Calculated properties

| Formula | Space group | Case | Functional | Result |
|---|---|---|---|---|
| LaZr3 | No. 25 | - | DFT (PBEsol) | bulk modulus B 62 GPa |
| Cd4SSe3 | No. 6 | -1.6% biaxial strain in the (001) plane | PET-OMat-S (machine-learned potential) | strain energy per atom 3.087 meV atom⁻¹; average in-plane normal stress (+ tensile, − compressive) -1.081 GPa |
| 1T-HfSe2 | No. 164 | - | rev-vdW-DF2 | lowest optical phonon frequency at Γ (imaginary shown as negative) 93.14 cm-1; lattice thermal conductivity at 300 K, averaged over x, y and z 7.756 W/(m·K); in-plane (⊥ c) lattice thermal conductivity at 300 K 10.57 W/(m·K); lattice thermal conductivity κ_L along c at 300 K 2.117 W/(m·K); Tr(κ_L)/3 at 300 K with zero isotopic mass variance 7.838 W/(m·K) |
| NiSnSb | No. 216 | - | N12 | lowest optical phonon frequency at Γ (imaginary shown as negative) 127.3 cm-1 |
| YAgNiGe2 | I-4m2 | - | DFT-LDA | electronic density of states near the Fermi level (within about 0.2 eV) 0.414 states/eV per atom |
| K2CdSnS4 | No. 121 | at 6 GPa | DFT (PBEsol) | ε_s 9.0 |
| SrLaAg2P2 | No. 164 | - | HSE06 hybrid DFT | E_form -0.87 eV atom⁻¹ |
| ZrNi2Cu3 | P6/mmm | on the lattice of ZrNi2Zn3 | DFT-LDA | net magnetization 0.00 μ_B/atom |